Simulation summary

Compound, Symmetry, System, Functional, Calculated band gap [eV], measured
GeSi4H2, "P-3m1, #164", start: r²SCAN, GW (G0W0 from r2SCAN), 1.6, -
Cu3ZnAl2Si5AsP12, "I-4, #82", -, DD-r2SCANH with spin-orbit coupling, 1.4, -
ZnTaN2, "P3m1, #156", -, r2SCAN meta-GGA, 0.0, -
Y2Bi12RuO21(TeO3), R3, -, r2SCAN meta-GGA, 1.0, -
CuGaCOCl4, "P-1, #2", -, HSE06 hybrid DFT, 5.1, -
RbPbBiF6, "Cm, #8", -, r2SCAN+U, 4.9, -
CdPtO3, "Pnma, #62", -, HSE06 hybrid DFT, 1.9, -
Hf16Ti7IrO47F, Amm2, -, r2SCANh, 2.2, -
MgAu2, "I4/mmm, #139", -, r2SCAN meta-GGA, 0.0, -
KBiO3, Cmcm, -, HSE06 hybrid DFT, 2.7, KBiO3 (phase not stated): band gap 2.04 eV
GeSi4, "I41/a, #88", -, r2SCAN meta-GGA, 0.8, "Si0.8Ge0.2 (alloy, amorphous): optical gap 1.62 eV (film, hydrogenated (a-Si1-xGex:H), glow discharge)"
La8Ga16O35Se, C2/m, start: r²SCAN, GW (G0W0 from r2SCAN), 4.5, -